compound & method & remark & energy of the defect at the boundary minus that of the same defect in bulk RuAl [eV] \\
\hline
diffusion of the Al self-interstitial along the Σ7 (321)[-111] symmetric tilt grain boundary in CsCl-type RuAl & r²SCAN & not checked against measurements; the defect's lowest form includes an antisite, and might come apart & -3.90 \\